Computed values

According to HSE06, PtAu15 (#187) has a formation energy per atom of 0.01 eV per atom.
According to r2SCAN, LaGd3Cd12 (#187) has a formation energy per atom of -0.30 eV per atom.
At the PBEsol level, ordered Ba0.25Sr0.75Se0.75Te0.25 (#71) shows a formation energy per atom of -1.94 eV per atom.
According to PBEsol, MnFe6PtNi2 (#99) (remark: doubtful: it relaxed to a cell whose proportions differ from the given one's by over 8%) has a formation energy per atom of 0.01 eV per atom.
According to r2SCAN, Pt3AuPd2Cu6 (#107) has a formation energy per atom of -0.14 eV per atom.
At the SevenNet-0 (machine-learned potential) level, Gd3Ni3AlGa2 (#38) shows a formation energy per atom of -0.63 eV per atom.
According to mBEEF, TiIrGe (#62) (remark: doubtful: it includes the strain energy of another functional's geometry) has a formation energy per atom of -0.81 eV per atom.
According to AM05, Ti2Mo3Si4 (#14) (remark: doubtful: it includes the strain energy of another functional's geometry) has a formation energy per atom of -0.66 eV per atom.
According to r2SCAN, Au5Cu4Ga2 (#12) has a formation energy per atom of -0.07 eV per atom.
According to PBEsol, Y2AuCuSi2 (#187) has a formation energy per atom of -0.80 eV per atom.
At the PBEsol level, Zr2CrN3 (Immm) shows a formation energy per atom of -1.40 eV per atom.
At the TPSS level, tetragonal scheelite BiVO4 (#88) (remark: doubtful: it includes the strain energy of another functional's geometry) shows a formation energy per atom of -1.94 eV per atom.
At the r2SCAN+D3(BJ)-ATM level, NbVO5 (#62) shows a formation energy per atom of -2.70 eV per atom.
At the HSE06 level, ordered Hf2.5Ti0.5Rh4In (#10) (remark: doubtful: it includes the strain energy of another functional's geometry) shows a formation energy per atom of -1.00 eV per atom.
According to r2SCAN, quaternary Heusler CrFeCoGe (remark: doubtful: it includes the strain energy of another functional's geometry) has a formation energy per atom of 0.05 eV per atom.
At the PBEsol level, ordered Hf0.5Zr0.5Mo2O8 (#6) shows a formation energy per atom of -2.43 eV per atom.